{"formula": "Hf2ZrIn3", "sg": "Cmmm", "case": "(010) surface, 13.1 Å film", "xc": "optB88-vdW", "workfunction [eV]": 4.1}
{"formula": "BaAsF", "sg": "Cmcm", "case": "(001) surface, 8.7 Å film", "xc": "r²SCAN+SOC", "workfunction [eV]": 3.0}
{"formula": "BMoTa", "case": "(001) film, thickness: approx. 8 Å, indexing: ordered cell, substitution: W for outermost Mo", "xc": "DFT-HSE06", "workfunction [eV]": 3.8}
{"formula": "Rh2CoSe6", "case": "(100) film, about 9 Å thick (on the ordered crystal's own axes), with S for the outermost Se", "xc": "DFT-r2SCAN", "workfunction [eV]": 5.3}